Calculated properties

Formula  Space group  System  Theory  Remark  Result  experiment
orthorhombic TmCuS$_{2}$  Pnma, no. 62  -  r2SCANh  -  formation energy -1.66 eV/atom  -
CsBaSnSbTe2  Cmcm  -  DFT-PBE  -  density 4.40 g/cm³; energy above competing phases 101 meV/atom; cohesive energy 3.07 eV/atom  -
orthorhombic LiMnAs  Pnma, no. 62  -  r2SCAN+rVV10  -  density 4.48 g/cm³; energy above competing phases 26 meV/atom; cohesive energy 3.39 eV/atom  LiMnAs (LiMnP type, P4/nmm): density = 4.02 g/cm³ (measured density)
monoclinic Bi$_{2}$TcO$_{5}$  C2/m, no. 12  -  a learned potential, on a structure that the potential relaxed and DFT didn't  -  volume by a learned potential, on a structure that it relaxed and DFT didn't 14.50 Å³ per atom; formation energy by a learned potential, on a structure that it relaxed and DFT didn't -1.290 eV per atom; energy above rivals by a learned potential, on a structure that it relaxed and DFT didn't 27 meV per atom  -
orthorhombic GaTaO$_{4}$  Cmmm, no. 65  element: Ta  r2SCAN, harmonic  -  lowest optical phonon at Γ (negative if imaginary) by r2SCAN 89 cm⁻¹; highest phonon at Γ without the LO shift by r2SCAN 838 cm⁻¹; lowest phonon among the waves that double the cell (negative if imaginary) by r2SCAN 32 cm⁻¹; most imaginary phonon (negative, or 0 if there is none) by r2SCAN 0 cm⁻¹; top of the phonon spectrum by r2SCAN 839 cm⁻¹; mean phonon frequency by r2SCAN 379 cm⁻¹  -
AuBeKS2  Cmme, orthorhombic  -  HSEsol  -  computed least direct gap 1.85 eV; computed band gap with spin-orbit coupling 1.58 eV; density 4.72 g/cm³; energy above competing phases 53 meV/atom  -
HgMoTe  Fmmm  -  r2SCAN+rVV10  -  volume 25.7 Å³/atom  -
Ba2ZnGe2OS6  P-421m  -  DFT-r2SCAN  -  density 3.82 g/cm³; energy above competing phases -19 meV/atom; cohesive energy 4.29 eV/atom  density = 3.74 g/cm³ (tetragonal, directly measured density)
monoclinic NaPr$_{2}$OsO$_{6}$  P2$_{1}$/c, no. 14  -  DFT-r2SCAN  -  density 7.43 g/cm³; energy above competing phases -37 meV/atom  -
tetragonal Cu$_{2}$BeGeSe$_{4}$  I-42m, no. 121  -  DFT-r2SCAN  -  formation energy -0.43 eV/atom  -
trigonal Pr$_{3}$S$_{3}$I$_{2}$Cl  P-3, no. 147  -  DFT-PBE  4f moments left out  magnetic moment 0.00 μB/atom  -
cubic BaPbV$_{2}$O$_{6}$  Fm-3m, no. 225  -  DFT-PBE  -  largest atomic moment 0.51 μB; magnetisation 0.00 T; size of the spin polarisation at Fermi level 0.0 %; lead of parallel spins over the best other order -9 meV per magnetic atom  -
cubic Fr$_{2}$LiOs(CN)$_{6}$  Fm-3m, no. 225  -  r2SCAN+rVV10  -  largest atomic moment 0.41 μB; magnetisation 0.04 T; lead of parallel spins over the best other order 12 meV per magnetic atom  -
tetragonal AgPdCrF$_{6}$  P4$_{2}$nm, no. 102  -  r2SCAN+U  -  density 5.07 g/cm³; energy above competing phases 51 meV/atom  -
cubic MnCo  Pm-3m, no. 221  -  DFT-r2SCAN  -  density 7.67 g/cm³; cohesive energy 3.97 eV/atom  -
hexagonal LuAgF$_{4}$  P-6, no. 174  -  DFT-r2SCAN  -  formation energy -3.31 eV/atom  -